1. ZrSc7Pt4Zn2 (R-3m), far pair: r2SCAN shortest distance between the two Zr atoms 5.606 Å
2. SrCu2SiS4 (No. 121): PBEsol (remark: doubtful) mean electron mass 0.50 electron masses
3. TaW5Au2 (No. 115): r2SCAN (remark: doubtful) energy of mixing from W3Au and Ta3Au in the Pm-3n structure -7.058 meV/atom
4. BaY3Ru, slab model of the (001) surface, about 13 Å thick (on the ordered crystal's own axes), with La for the outermost Ba: PBEsol density of states within about 0.2 eV of the Fermi level 1.195 states/eV per atom, spin polarisation near the Fermi level 21.57 %, largest spin moment on one atom 0.487 μB
5. CaYIr4 (No. 216), neutral iridium-on-yttrium antisite defect (IrY), 24-atom cell: PBEsol density of states within about 0.4 eV of the Fermi level 0.862 states/eV per atom
6. (010) SrAuSbSe3 surface (No. 11), 6.0 Å film: HISS calculated smallest direct gap 1.653 eV
7. Zr3Si3N8 (No. 146), oxygen incorporated on the nitrogen sublattice (ON) (next to 3 Zr), 1 in 16: MACE-MPA-0 (machine-learned potential) substitution energy -3.36 eV
8. Mn23C6 (No. 225): r2SCAN (remark: doubtful) density of states within about 0.4 eV of the Fermi level 0.699 states/eV per atom, spin polarisation near the Fermi level 6.26 %, largest spin moment on one atom 3.490 μB
9. Ti2MnSe6 (No. 12): r²SCAN+rVV10 density of states within about 0.4 eV of the Fermi level 0.302 states/eV per atom, spin polarisation near the Fermi level 34.22 %, largest spin moment on one atom 3.324 μB
10. KAuC2 (P4/mmm): r2SCAN energy of formation 0.07 eV per atom
11. Ca2Cu3ZnGe4 (No. 115), neutral vacant germanium site (VGe) (site 3 of 3), 30-atom cell, from the pure elements: PBEsol defect formation energy 2.07 eV
12. tetradymite (Bi2Te2S) (No. 166), phosphorus incorporated on the tellurium sublattice (PTe), 1 in 14: r²SCAN+D4 substitution energy 1.64 eV
13. Ga2AlAs3 (No. 20), indium incorporated on the gallium sublattice (InGa) (site 1 of 2), 1 in 8: r²SCAN+SOC substitution energy 0.27 eV
14. NiAgAl3 (R3m), (11-20) surface, 7.1 Å film: LDA (remark: doubtful: it includes the strain energy of another functional's geometry) surface energy 1.34 J/m²
15. silver tetracyanoborate (AgBC4N4) (No. 215), calcium incorporated on the silver sublattice (CaAg), 1 in 4: DD-r²SCANH calculated widest gap near the Fermi level 6.697 eV, calculated gap between filled and empty levels 0.000 eV, net spin moment of the cell 1 μB, largest spin moment on one atom 0.069 μB
16. Zn5SeTe4 (I-4m2), (100) surface, 6.4 Å film: HISS electron affinity 3.37 eV